DFT results

r2SCAN+rVV10 predicts that PaAgRbSe3 in Cmcm has a normalized first moment of the occupied Pa 5f projected density of states about the VBM of -0.97 eV, a n(Se 4p) per atom summed over filled states of 4.6 and a normalized first moment of the occupied Se 4p projected density of states about the VBM of -3.15 eV.
r2SCAN+rVV10 predicts that AgLaSr2Se4 in P2/m has a normalized first moment of the occupied Se 4p projected density of states about the VBM of -2.06 eV.
r²SCAN predicts that Cr2Na2AsSe6 in C2/m has a normalized first moment of the occupied Se 4p projected density of states about the VBM of -2.57 eV.
r2SCAN+rVV10 predicts that NaZn2GaSe4 in I-42m has a normalized first moment of the occupied Se 4p projected density of states about the VBM of -2.01 eV.
r2SCAN+rVV10 predicts that ThLiRbTe3 in Cmcm has a normalized first moment of the occupied Te 5s projected density of states about the VBM of -9.63 eV, a n(Te 5p) per atom summed over filled states of 4.7 and a normalized first moment of the occupied Te 5p projected density of states about the VBM of -1.23 eV.
r²SCAN gives HgAg2SiSe2S2 in C2 a normalized first moment of the occupied Se 4p projected density of states about the VBM of -2.88 eV, a n(S 3p) per atom summed over filled states of 4.8 and a normalized first moment of the occupied S 3p projected density of states about the VBM of -3.34 eV.
r2SCAN+rVV10 predicts that In2Cd3Te6 in C2 has a normalized first moment of the occupied Te 5s projected density of states about the VBM of -10.77 eV, a n(Te 5p) per atom summed over filled states of 4.7 and a normalized first moment of the occupied Te 5p projected density of states about the VBM of -2.08 eV.
r²SCAN gives ScGa2AlS6 in C2/c a normalized first moment of the occupied S 3p projected density of states about the VBM of -2.71 eV.